DFT results

tetragonal Sc<sub>3</sub>Ge in P4<sub>2</sub>/n | r²SCAN+rVV10 | ΔH<sub>f</sub>: -0.58 eV/atom
monoclinic Ba<sub>8</sub>Br<sub>15</sub> in Pm | r²SCAN+rVV10 | largest local moment: 0.04 μB | magnetisation μ<sub>0M</sub>: 0.01 T
Mg2CdWO6 in R3 | HSE06 hybrid DFT | calculated band gap E<sub>g</sub>: 4.32 eV
tetragonal YZrIn<sub>6</sub> in P4/mmm | r2SCAN meta-GGA | net magnetic moment μ: 0.00 μB per atom
(110) trirutile Cr<sub>2</sub>WO<sub>6</sub> surface | HSE06, as a correction to r²SCAN+rVV10 | ionization energy (HSE06): 7.94 eV | depth of the HSE06 conduction band edge below the vacuum level at the most stable surface: 5.14 eV
Cd2BeO3 in Cmc21 | derived from HSE06, and from the study of doping limits (r²SCAN, against HSE06's band edges) | width of the Fermi-level window between the doping limits: 2.77 eV
(001) tetragonal Pd<sub>8</sub>Sn<sub>2</sub>As surface in P4/mmm | DFT-LDA | surface energy per unit area: 1.63 J m-2
tetragonal ErAgAs<sub>2</sub> in P4/nmm | r²SCAN+rVV10 | volume per atom: 19.7 Å³ per atom
orthorhombic KV<sub>3</sub>O<sub>7</sub> in Pmmn, element: O | r²SCAN+U | surface oxygen vacancy formation energy: 3.78 eV
(311) cubic Laves phase HfW<sub>2</sub> surface | r2SCAN meta-GGA (remark: on (311), O next to Hf, H to Hf and W) | E<sub>a</sub>(H<sub>2</sub>O* dissociation, r2SCAN): 0.25 eV | DFT-r2SCAN transition-state energy for bond cleavage in H<sub>2</sub>O: -0.87 eV | H<sub>2</sub>O dissociated-state energy with the fragments next to each other (r2SCAN meta-GGA): -2.67 eV
tetragonal In<sub>2</sub>TeSe<sub>2</sub> in I4<sub>1</sub>md | r2SCAN meta-GGA | electronic part of the relative permittivity at the r²SCAN level: 5.95
monoclinic Ag<sub>2</sub>GeTeS<sub>2</sub> in Cc | r²SCAN+rVV10 | calculated band gap E<sub>g</sub>: 1.36 eV
monoclinic MgOsO<sub>4</sub> in P2<sub>1</sub>/c | r2SCAN meta-GGA | ΔH<sub>f</sub>: -1.73 eV/atom
TlNi3S3 in P63/m | r2SCAN meta-GGA | volume per atom: 18.6 Å³ per atom
PbSc<sub>3</sub>N in Pm-3m | r²SCAN+rVV10 | theoretical density: 6.68 g/cm^3 | cohesive energy of the solid: 5.34 eV/atom | electronic DOS g(E<sub>F</sub>): 0.611 per eV per atom
Zr9O2N4 in C2/m | r2SCAN meta-GGA | modulus of rigidity: 92 GPa | modulus of elasticity in tension: 238 GPa
La2Zn5In in Cmcm | r2SCAN meta-GGA | bulk modulus K: 67 GPa
ErPt2Si2 in P4/nmm, (112) surface | r2SCAN meta-GGA | workfunction: 4.32 eV
monoclinic Ag<sub>4</sub>In<sub>3</sub>(AsSe<sub>6</sub>O<sub>24</sub>)(SeO<sub>4</sub>)<sub>2</sub> in C2/m | r²SCANh | ΔH<sub>f</sub>: -0.81 eV/atom
Ni5B2 in C2/c | DFT (PBEsol) | modulus of rigidity: 86 GPa | modulus of elasticity in tension: 233 GPa
wurtzite-derived Zn<sub>2</sub>PN<sub>3</sub> | a calculation of effective masses (r²SCAN on HSE06's structure, without spin-orbit coupling) | separation ΔE between the top valence band and the next lower band at the hole band edge: 0.79 eV
(10-1) monoclinic Mg<sub>5</sub>ZnO<sub>6</sub> surface in C2/m | DD-RSH-CAM, as a correction to r²SCAN | DD-RSH-CAM ionization potential: 7.10 eV | depth of the DD-RSH-CAM conduction band minimum below the vacuum level: -0.34 eV
trigonal In<sub>2</sub>Al<sub>4</sub>O<sub>9</sub> in P-3c1, point defect Sc<sub>i</sub> | r2SCAN meta-GGA (remark: may include the filling of a band, for that concentration alone, with the framework broken) | E<sub>bind</sub> (single Sc interstitial): -1.85 eV
rhombohedral ordered In<sub>0.5</sub>Ga<sub>0.5</sub>O in R-3m, point defect C<sub>i</sub> | r2SCAN meta-GGA | relaxation volume Ω<sub>rel</sub> of an interstitial carbon atom: 19.9 Å³ | change in total magnetic moment of the cell on adding one C atom: 0.00 μB